Calculated properties

* Li5NbO5 (C2/m, monoclinic): HSE E_form -2.35 eV per atom